Computed values

LAK on r2SCAN geometries gives an O atom (bonded to 1 In and 2 Ga; 2.97 Å from the defect) at an O vacancy (charge +2; the missing O was bonded to 1 In and 2 Ga; nearest metals In at 2.3 Å, Ga at 2.5 Å, Zn at 2.9 Å, Ga at 3.1 Å and Ga at 3.5 Å) in low-density amorphous InGaZnO<sub>4</sub> (5.53 g/cm³) (remark: such values missed their lab check; a learned potential made the glass) a quadrupole coupling C_Q of ¹⁷O of 3.45 MHz.

ωB97M-V//ωB97X-D3(BJ) predicts that the gas-phase DEA reaction SiHF<sub>2</sub> + e⁻ → SiHF⁻ + F (remark: not checked against measurements) has a thermochemical threshold energy at 0 K of 4.42 eV.